{"compound": "Rh on Rh(100), at 535 K and 0.1 ML/s", "method": "PBE barriers and bonds in kinetic Monte Carlo", "log10 of the islands per cm²": 12.75, "seed left bare at 1 ML [%]": 12.1}
{"compound": "Rh(100) exposed to Pd at a flux of 0.001 ML/s at 340 K", "method": "PBE barriers and bonds in kinetic Monte Carlo", "log10 of the islands per cm²": 12.58, "seed left bare at 1 ML [%]": 21.6}
{"compound": "Au/Pd(100) (ε = −2%, T = 285 K, F = 0.01 ML/s)", "method": "PBE barriers and bonds in kinetic Monte Carlo", "log10 of the islands per cm²": 12.58, "seed left bare at 1 ML [%]": 3.76}